First-principles data

TaNb2N5 (space group Cmcm), (110) surface, against: water
functional: r²SCAN
semilocal ionisation energy: 5.88 eV
semilocal electron affinity: 4.73 eV